* RbSbO2 in C2/c: r²SCAN with independent particles and HSE06's gap, where absorption reaches 1 per μm absorption onset (α = 1 μm⁻¹) 3.46 eV
* GeTe in Pnma: r²SCAN+rVV10 with independent particles and r²SCAN+rVV10's gap, where absorption reaches 1 per μm (remark: by direct transitions alone, 0.68 eV above the indirect gap) absorption onset (α = 1 μm⁻¹) 0.98 eV
* SrSbO3 in P21/c: r²SCAN with independent particles and HSE06's gap, where absorption reaches 1 per μm (remark: by direct transitions alone, 0.86 eV above the indirect gap) absorption onset (α = 1 μm⁻¹) 2.87 eV
* zincblende GaP, gap: HSE06, wavelength: 589, thickness: 500: r²SCAN with independent particles and HSE06's gap, where absorption reaches 1 per μm (remark: by direct transitions alone, 0.58 eV above the indirect gap) absorption onset (α = 1 μm⁻¹) 2.84 eV